Calculated properties

Q: What does DFT-HSE06 give for Hg2MgCd5Te8 in Pm?
A: The direction-averaged hole mass m_h (harmonic mean) is 0.193 mₑ.

Q: What does DFT-PBEsol give for manganese replacing iron (Mn_Fe) in Al3FeTi2 in P63/mmc (25% Mn-doped) (remark: doubtful)?
A: The density of states N(E) averaged over approximately E_F ± 0.4 eV is 0.974 states/eV per atom.